Simulation summary

When SnOsS in Pmn21 is calculated with DFT-r2SCAN, the mass density is 10.34 g cm⁻³, the decomposition energy (negative if stable) is 110 meV per atom and the cohesive energy is 4.99 eV/atom.
When Pd5InSb in P4/mmm (wavelength: 633, thickness: 10) is calculated with DFT-PBE, the C* value in CIELAB colour space is 7, the solar absorptivity of a planar surface is 34 %, the T_vis (daylight, 10 nm thick film) is 26 %, the energy width of the hyperbolic regime is 0.00 eV and the reflectance difference between polarizations at 633 nm is 1 points.
When N2ScTa in P6_3/mmc, no. 194 is calculated with HSE06 with spin-orbit coupling, the reciprocal-space spacing of the Weyl points (WPs) closest to the Fermi level with the HSE06 hybrid functional is 0.00 Å⁻¹ and the log10 of the conduction electron concentration in cm⁻³ at 300 K (HSE06) is 17.3.
When GeHfSe in P4/nmm, no. 129 (wavelength: 633, thickness: 10) is calculated with r2SCAN, from the optical spectrum, the ħω_p (Drude) is 2.74 eV.
We ran DFT-HSE06 on Li2CoO3 in C2/m and found that its net magnetization is 0.0 μB/atom.
When LiPtSn in F-43m, no. 216 is calculated with DFT-r2SCAN, the energy width of the hyperbolic regime is 0.00 eV, the C* value in CIELAB colour space is 15, the L* colour parameter is 90, the CIELAB a* is -2, the yellowness (b*) is 15 and the minimum plasma energy over polarizations is 7.12 eV.
When C2Nb2PSc in P6_3/mmc, no. 194 is calculated with phonons alone in r2SCAN, at 300 K, the mean free path of conduction electrons at 300 K with the r2SCAN meta-GGA is 11.6 nm.
When CuO2Y in P4/nmm, no. 129 is calculated with DFT-r2SCAN, the net magnetization is 0.0 μB/atom.